First-principles data

K2Sn2Se5 [C2/c], at 3 GPa by DFT-r2SCAN -> V/N 27.6 Å3/atom
Cd2SnGeO6 [R3] by MACE-MPA-0+D3(BJ) (machine-learned potential) -> V/N 11.5 Å3/atom
Fe2Co3Ni3 [Pmmm], +3% biaxial strain in the (001) plane by MEAM (force field) -> V/N 11.5 Å3/atom
B27 TiSi, +1% uniaxial strain along [001] by DFT-PBE -> V/N 15.0 Å3/atom